r2SCAN+rVV10 run on NbSe2Cl2 (P-1), at 300 K finished: lattice component of thermal conductivity (κl) = 4.6 W m⁻¹ K⁻¹, κ_lat without phonon-isotope scattering = 4.7 W m⁻¹ K⁻¹, lattice thermal conductivity including grain-boundary scattering (100 nm grains) = 2.8 W m⁻¹ K⁻¹, lattice thermal diffusivity = 2.9 mm²/s, constant-volume heat capacity = 1.61 MJ/(m³ K), heat-capacity-weighted anharmonic linewidth (% of frequency) = 1.4
r2SCAN run on Al₅P₃S₃ (Pmm2) finished: clamped-ion dielectric permittivity ε(∞) = 5.76, ε_ionic = 2.58, refractive index n = 2.40, linear birefringence = 0.050, sub-bandgap reflectance = 0.170, electronic polarizability αe = 34.4 Å³ per formula unit